crystal  case  theory  remark  binding energy to the surface (negative if bound) [eV]
C2H6 on the clean, siloxane-closed (0001) surface of α-quartz SiO2  molecularly adsorbed at 0.70 per nm²  rev-vdW-DF2//r2SCAN+rVV10  not checked against measurements  -0.17